Simulation summary

HSE06@PBE gives a 2D form of In2SeS a calculated smallest direct gap of 2.813 eV.
GFN1-xTB (tight binding) gives rhombohedral SnSi9 in R3m, #160 a lowest zone-centre optic mode frequency (negative when imaginary) of 42.18 cm⁻¹.